Calculated properties

Crystal & Symmetry & Case & Method & Orientationally averaged lattice thermal conductivity κ$_{lat}$ with grain-boundary scattering (d = 20 nm, T = 300 K, ML potential, BTE) [W/m·K] \\
\hline
tetragonal LiAlO$_{2}$ & #115 & temperature: 300, grain: 20 & Boltzmann equation in PET-MAD, on a structure that the potential relaxed and DFT didn't & 23.96 \\
orthorhombic YAlO$_{3}$ & #62 & temperature: 300, grain: 20 & Boltzmann equation in PET-MAD, on a structure that the potential relaxed and DFT didn't & 4.29 \\
rhombohedral Ca$_{3}$Mg$_{2}$O$_{2}$N$_{2}$ & #166 & temperature: 300, grain: 20 & Boltzmann equation in PET-MAD, on a structure that the potential relaxed and DFT didn't & 5.42 \\
tetragonal Ta$_{3}$NbB$_{4}$O$_{16}$ & #115 & temperature: 300, grain: 20 & Boltzmann equation in PET-MAD, on a structure that the potential relaxed and DFT didn't & 6.99 \\